Simulation summary

The (100) surface of tantalum pentoxide [No. 59] (top layer Ta2O5, then Ta2O5, from the bulk band edges) was studied in DFT-r2SCAN, where its electron affinity equals 4.1 eV. As measured, Ta2O5 (phase not stated) has an electron affinity of 3.3 eV.

Within DFT-r2SCAN, the (011) surface of B6Ge2O16Sr3 [No. 2] (top layer O, then SrO, from the bulk band edges) is found to have an electron affinity of 1.6 eV.

Within r²SCAN+U, the (110) surface of WMo2O6 [P42/mnm] (ending in O over 2 O, from the bulk band edges) is found to have an electron affinity of 4.8 eV.

Within DFT-HSE06, the (10-1) surface of Mg5CrS6 [C2/m] (ending in S over Mg5CrS4, from the bulk band edges) is found to have an electron affinity of 2.3 eV.